DFT results

According to LDA, CaTiO<sub>3</sub> with the perovskite structure ((001) film at -3% biaxial strain, space group Pm, pseudocubic axes a ≤ b) (remark: not checked against measurements; the cell is polar, so this may be a frozen ferroelectric's response) has a formal-charge ionic polarization of 16.6 μC cm⁻².

At the PBEsol level, the Sr<sub>3</sub>Ti<sub>2</sub>O<sub>7</sub> member of the Ruddlesden-Popper homologous series ((001) film at +1% biaxial strain, space group Fmm2, the ideal Ruddlesden-Popper cell's axes a ≤ b) (remark: not checked against measurements; functionals disagree on whether it's polar; the cell is polar, so this may be a frozen ferroelectric's response; its symmetry isn't settled) shows a formal-charge ionic polarization of 5.0 μC cm⁻².

At the PBEsol level, Sr-site-substituted SrTiO<sub>3</sub> in the perovskite structure (1 Ca per 8 f.u.) (stress-free, space group P1, pseudocubic axes a ≤ b ≤ c) (remark: not checked against measurements; functionals disagree on whether it's polar; the cell is polar, so this may be a frozen ferroelectric's response; omits the quantum motion that keeps real SrTiO3 non-polar; includes local shifts around the defects) shows a formal-charge ionic polarization of 12.3 μC cm⁻².

At the PBEsol level, rutile-type TiO<sub>2</sub> ((110) film clamped to the lattice of RuO2, space group Cmm2, the ideal rutile cell's axes a ≤ b) (remark: not checked against measurements; the cell is polar, so this may be a frozen ferroelectric's response; undoped rutile TiO2 comes out much too soft) shows a formal-charge ionic polarization of 35.1 μC cm⁻².

At the LDA level, the Sr<sub>4</sub>Ti<sub>3</sub>O<sub>10</sub> member of the Ruddlesden-Popper homologous series ((001) film at +0.5% biaxial strain, space group Cmce, the ideal Ruddlesden-Popper cell's axes a ≤ b) (remark: not checked against measurements; functionals disagree on whether it's polar; its symmetry isn't settled) shows a formal-charge ionic polarization of 0.0 μC cm⁻².

At the PBEsol level, CdTiO<sub>3</sub> with the perovskite structure (stress-free, space group Pna21, pseudocubic axes a ≤ b ≤ c) (remark: not checked against measurements; the cell is polar, so this may be a frozen ferroelectric's response) shows a formal-charge ionic polarization of 16.7 μC cm⁻².

At the PBEsol level, perovskite SrTiO3 with 1 N for O and 1 F for O in 8 formula units (lowest arrangement found, stress-free, space group P1, pseudocubic axes a ≤ b ≤ c) (remark: not checked against measurements; functionals disagree on how polar it is; the cell is polar, so this may be a frozen ferroelectric's response; its symmetry isn't settled; omits the quantum motion that keeps real SrTiO3 non-polar; includes local shifts around the defects) shows a formal-charge ionic polarization of 11.2 μC cm⁻².

At the PBEsol level, rutile TiO<sub>2</sub> with 2 Ti replaced by Y and 1 oxygen vacancy in a supercell of 8 formula units (lowest arrangement found, (110) film at -2% biaxial strain, space group Cm, the ideal rutile cell's axes a ≤ b) (remark: not checked against measurements; for one orientation of the dopants; the cell is polar, so this may be a frozen ferroelectric's response; its symmetry isn't settled; undoped rutile TiO2 comes out much too soft; includes local shifts around the defects) shows a formal-charge ionic polarization of 7.5 μC cm⁻².

At the r2SCAN+rVV10 level, Sr-site-substituted SrTiO<sub>3</sub> in the perovskite structure (1 Zn per 8 f.u.) (stress-free, space group Amm2, pseudocubic axes a ≤ b ≤ c) (remark: not checked against measurements; the cell is polar, so this may be a frozen ferroelectric's response; omits the quantum motion that keeps real SrTiO3 non-polar; includes local shifts around the defects) shows a formal-charge ionic polarization of 29.3 μC cm⁻².

At the LDA level, a perovskite-type SrTiO<sub>3</sub>/BaZrO<sub>3</sub> superlattice with (110) interfaces (3 and 1 cation planes in turn, stress-free, space group Pmc21, pseudocubic axes a ≤ b) (remark: not checked against measurements; the cell is polar, so this may be a frozen ferroelectric's response; its symmetry isn't settled; omits the quantum motion that keeps real SrTiO3 non-polar) shows a formal-charge ionic polarization of 16.6 μC cm⁻².

At the PBEsol level, rutile TiO<sub>2</sub> with 2 Ti replaced by Al and 1 oxygen vacancy in a supercell of 16 formula units (lowest arrangement found, (110) film clamped to the lattice of RuO2, space group Cm, the ideal rutile cell's axes a ≤ b) (remark: not checked against measurements; the rutile cell can't hold a distortion that may lower it; for one orientation of the dopants; the cell is polar, so this may be a frozen ferroelectric's response; undoped rutile TiO2 comes out much too soft; includes local shifts around the defects) shows a formal-charge ionic polarization of 23.2 μC cm⁻².

According to LDA, Ti-site-substituted SrTiO<sub>3</sub> in the perovskite structure (1 Zr per 4 f.u.) ((110) film at 0% biaxial strain, space group P1, pseudocubic axes a ≤ b) (remark: not checked against measurements; for one orientation of the dopants; the cell is polar, so this may be a frozen ferroelectric's response; omits the quantum motion that keeps real SrTiO3 non-polar; includes local shifts around the defects) has a formal-charge ionic polarization of 11.3 μC cm⁻².

According to r2SCAN+rVV10, Ti-site-substituted SrTiO<sub>3</sub> in the perovskite structure (1 Hf per 4 f.u.) ((001) film clamped to the lattice of SrVO3, space group P4, pseudocubic axes a ≤ b) (remark: not checked against measurements; for one orientation of the dopants; the cell is polar, so this may be a frozen ferroelectric's response; omits the quantum motion that keeps real SrTiO3 non-polar; includes local shifts around the defects) has a formal-charge ionic polarization of 13.6 μC cm⁻².

At the r2SCAN+rVV10 level, Ti-site-substituted CaTiO<sub>3</sub> in the perovskite structure (6 Hf per 8 f.u.) (one quasi-random cell, stress-free, space group P1, pseudocubic axes a ≤ b ≤ c) (remark: not checked against measurements; the cell is polar, so this may be a frozen ferroelectric's response; includes local shifts around the defects) shows a formal-charge ionic polarization of 5.4 μC cm⁻².

According to PBEsol, TiO<sub>2</sub> in the rutile structure with Ti partially replaced by Sc and Ta (1 and 1, respectively, in 16 formula units) (lowest arrangement found, stress-free, space group Fmm2, the ideal rutile cell's axes a ≤ b) (remark: not checked against measurements; functionals disagree on how polar it is; the cell is polar, so this may be a frozen ferroelectric's response; undoped rutile TiO2 comes out much too soft; includes local shifts around the defects) has a formal-charge ionic polarization of 9.7 μC cm⁻².

At the LDA level, rutile TiO2 with 2 La for Ti and 2 interstitial Li in 8 formula units (lowest arrangement found, stress-free, space group Ima2, the ideal rutile cell's axes a ≤ b) (remark: not checked against measurements; the cell is polar, so this may be a frozen ferroelectric's response; undoped rutile TiO2 comes out much too soft; includes local shifts around the defects) shows a formal-charge ionic polarization of 30.3 μC cm⁻².

At the r2SCAN+rVV10 level, an anatase cell of 8 TiO<sub>2</sub> units with 1 of its titanium atoms replaced by silicon ((001) film at -2% biaxial strain, space group P-42m, the ideal anatase cell's axes a ≤ b) (remark: not checked against measurements; its symmetry isn't settled; includes local shifts around the defects) shows a formal-charge ionic polarization of 0.0 μC cm⁻².

According to r2SCAN+rVV10, yttrium- and fluorine-doped TiO<sub>2</sub> anatase (1 Y in place of titanium and 1 F in place of oxygen in 8 formula units) (lowest arrangement found, stress-free, space group Cm, the ideal anatase cell's axes a ≤ b) (remark: not checked against measurements; functionals give different space groups; the cell is polar, so this may be a frozen ferroelectric's response; includes local shifts around the defects) has a formal-charge ionic polarization of 5.1 μC cm⁻².

At the PBEsol level, rutile TiO2 with 1 Zr for Ti in 8 formula units ((101) film clamped to the lattice of MoO2, space group P1, the ideal rutile cell's axes) (remark: not checked against measurements; for one orientation of the dopants; the cell is polar, so this may be a frozen ferroelectric's response; undoped rutile TiO2 comes out much too soft; includes local shifts around the defects) shows a formal-charge ionic polarization of 9.5 μC cm⁻².

At the r2SCAN+rVV10 level, rutile TiO<sub>2</sub> with 1 Ti replaced by Be and 1 oxygen vacancy in a supercell of 16 formula units (lowest arrangement found, stress-free, space group P1, the ideal rutile cell's axes a ≤ b) (remark: not checked against measurements; the rutile cell is partly reconstructed; the rutile cell can't hold a distortion that may lower it; the cell is polar, so this may be a frozen ferroelectric's response; undoped rutile TiO2 comes out much too soft; includes local shifts around the defects) shows a formal-charge ionic polarization of 11.6 μC cm⁻².

According to PBEsol, Sr-site-substituted SrTiO<sub>3</sub> in the perovskite structure (4 Ba per 8 f.u.) (one quasi-random cell, (001) film at +2% biaxial strain, space group Ama2, pseudocubic axes a ≤ b) (remark: not checked against measurements; for one orientation of the dopants; the cell is polar, so this may be a frozen ferroelectric's response; omits the quantum motion that keeps real SrTiO3 non-polar; includes local shifts around the defects) has a formal-charge ionic polarization of 27.9 μC cm⁻².

According to r2SCAN+rVV10, anatase TiO<sub>2</sub> co-doped with 1 La and 1 Sb on Ti sites per 8 formula units (lowest arrangement found, stress-free, space group P1, the ideal anatase cell's axes a ≤ b) (remark: not checked against measurements; the cell is polar, so this may be a frozen ferroelectric's response; includes local shifts around the defects) has a formal-charge ionic polarization of 11.7 μC cm⁻².

According to PBEsol, aluminum- and chlorine-doped TiO<sub>2</sub> anatase (1 Al in place of titanium and 1 Cl in place of oxygen in 16 formula units) (lowest arrangement found, stress-free, space group P1, the ideal anatase cell's axes a ≤ b) (remark: not checked against measurements; the cell is polar, so this may be a frozen ferroelectric's response; includes local shifts around the defects) has a formal-charge ionic polarization of 4.4 μC cm⁻².

According to r2SCAN+rVV10, rutile TiO<sub>2</sub> with 2 La_Ti and 2 H_i per 8-f.u. cell (lowest arrangement found, stress-free, space group P-1, the ideal rutile cell's axes a ≤ b) (remark: not checked against measurements; the rutile cell is probably only metastable; the rutile cell is partly reconstructed; functionals disagree on whether it's polar; undoped rutile TiO2 comes out much too soft; includes local shifts around the defects) has a formal-charge ionic polarization of 0.0 μC cm⁻².

According to LDA, SrTiO<sub>3</sub> perovskite (1 In replacing Ti, 1 H interstitial, 4-f.u. cell) (lowest arrangement found, stress-free, space group P1, pseudocubic axes a ≤ b ≤ c) (remark: not checked against measurements; the cell is polar, so this may be a frozen ferroelectric's response; omits the quantum motion that keeps real SrTiO3 non-polar; includes local shifts around the defects) has a formal-charge ionic polarization of 12.8 μC cm⁻².

At the PBEsol level, Ti-site-substituted SrTiO<sub>3</sub> in the perovskite structure (1 Hf per 4 f.u.) ((111) film at +2% biaxial strain, space group P1, pseudocubic axes a ≤ b ≤ c) (remark: not checked against measurements; for one orientation of the dopants; the cell is polar, so this may be a frozen ferroelectric's response; omits the quantum motion that keeps real SrTiO3 non-polar; includes local shifts around the defects) shows a formal-charge ionic polarization of 16.6 μC cm⁻².

At the PBEsol level, TiO<sub>2</sub>:Si (rutile, 2 Si_Ti in 8 f.u.) (one quasi-random cell, stress-free, space group Cm, the ideal rutile cell's axes a ≤ b) (remark: not checked against measurements; the cell is polar, so this may be a frozen ferroelectric's response; undoped rutile TiO2 comes out much too soft; includes local shifts around the defects) shows a formal-charge ionic polarization of 2.9 μC cm⁻².

At the r2SCAN+rVV10 level, rutile TiO2 with 4 Zr for Ti in 8 formula units (one quasi-random cell, stress-free, space group Cm, the ideal rutile cell's axes a ≤ b) (remark: not checked against measurements; the cell is polar, so this may be a frozen ferroelectric's response; its symmetry isn't settled; undoped rutile TiO2 comes out much too soft; includes local shifts around the defects) shows a formal-charge ionic polarization of 8.7 μC cm⁻².

At the r2SCAN+rVV10 level, TiO<sub>2</sub>:Ge (rutile, 1 Ge_Ti in 8 f.u.) ((110) film clamped to the lattice of SnO2, space group P1, the ideal rutile cell's axes a ≤ b) (remark: not checked against measurements; for one orientation of the dopants; the cell is polar, so this may be a frozen ferroelectric's response; undoped rutile TiO2 comes out much too soft; includes local shifts around the defects) shows a formal-charge ionic polarization of 20.7 μC cm⁻².

According to LDA, Y/F co-doped BaTiO<sub>3</sub> perovskite (1 Y replacing Ti and 1 F replacing O per 8 f.u.) (lowest arrangement found, stress-free, space group P1, pseudocubic axes a ≤ b ≤ c) (remark: not checked against measurements; the cell is polar, so this may be a frozen ferroelectric's response; includes local shifts around the defects) has a formal-charge ionic polarization of 14.5 μC cm⁻².

At the PBEsol level, perovskite SrTiO<sub>3</sub>:Al,Ta (1 Al_Ti + 1 Ta_Ti per 8 f.u.) (lowest arrangement found, stress-free, space group Pm, pseudocubic axes a ≤ b ≤ c) (remark: not checked against measurements; the cell is polar, so this may be a frozen ferroelectric's response; omits the quantum motion that keeps real SrTiO3 non-polar; includes local shifts around the defects) shows a formal-charge ionic polarization of 5.9 μC cm⁻².

At the r2SCAN+rVV10 level, rutile TiO2 with 2 Y for Ti and 2 interstitial Li in 8 formula units (lowest arrangement found, stress-free, space group Ima2, the ideal rutile cell's axes a ≤ b) (remark: not checked against measurements; functionals disagree on how polar it is; the cell is polar, so this may be a frozen ferroelectric's response; undoped rutile TiO2 comes out much too soft; includes local shifts around the defects) shows a formal-charge ionic polarization of 21.5 μC cm⁻².